| formula | system | functional | remark | result |
|---|---|---|---|---|
| Cu self-diffusion along the coincidence interface of Cu(111) with C-terminated 3C-SiC(-1-1-1) | matched at 13:9 surface cells, rotated by 13.9°, SiC strained by -1.4% and -1.4% | RPBE | the same calculation in r2SCAN missed its lab check; an idealized interface; may depend on the cell's width | self-interstitial migration barrier along [1̄01] (Cu) 0.55 eV; self-interstitial migration barrier along [12̄1] (Cu) 0.55 eV |
| Cu self-diffusion along the Σ17 (410)[001] symmetric tilt grain boundary in fcc Cu | - | RPBE | the same calculation in r2SCAN missed its lab check; may depend on the cell's width | self-interstitial migration barrier along [14̄0] (Cu) 2.32 eV |